Calculated properties

We ran r²SCAN on Sr substituting for Na in Na2UO4 (Pbam) (1 in 8) and found that its substitution energy is -2.30 eV.

When substitutional cadmium on the scandium site (site 2 of 3) in B-type scandium oxide (C2/m) (1 out of 18) is calculated with HSE06 (remark: doubtful: it includes the strain energy of another functional's geometry), the substitution energy is 9.11 eV.

When substitutional sulfur on the iodine site in Zr2IBr5 (Amm2) (1 out of 4) is calculated with HSE06+D3(BJ), the substitution energy is -0.23 eV.

We ran PBEsol on Hf substituting for Sc (next to 7 Ga) in Sc4PdGa3 (Pmm2) (1 in 16) and found that its substitution energy is 0.41 eV.

When substitutional antimony on the tantalum site in TaNb2MoS8 (P-6m2) (1 out of 4) is calculated with HSE06+D3(BJ) (remark: doubtful: it includes the strain energy of another functional's geometry), the substitution energy is 5.38 eV.

When Hg substituting for Ag (14-fold site) in Mg4Au2Ag3 (P-3m1) (1 in 12) is calculated with PET-OMat-S (machine-learned potential), the substitution energy is 0.11 eV.

We ran SOGGA on substitutional bismuth on the cadmium site in Cd2Sn2AsSb3 (C2) (1 out of 8) (remark: doubtful) and found that its substitution energy is 1.11 eV.

When substitutional tin on the gallium site in Na3GaI4 (I4/mmm) (1 out of 4) is calculated with optB86b-vdW (remark: doubtful: it includes the strain energy of another functional's geometry), the substitution energy is 1.34 eV.

When substitutional gallium on the tin site (site 2 of 2) in ZrNbSn2S8 (Pm) (1 out of 8) is calculated with SevenNet-0 (machine-learned potential) (remark: doubtful: it includes the strain energy of another functional's geometry), the substitution energy is -0.15 eV.

When As substituting for Nb in fergusonite LaNbO4 (C2/c) (1 in 4) is calculated with r²SCAN (remark: doubtful: two programs disagree under PBEsol), the substitution energy is 5.02 eV.

When substitutional copper on the indium site in InSiTe3 (P-31m) (1 out of 6) is calculated with r2SCAN+rVV10, the substitution energy is 1.96 eV.

When Ge substituting for Sb (site 3 of 3) in Ga7As2Sb5 (I-4m2) (1 in 10) is calculated with HSE06, the substitution energy is 0.90 eV.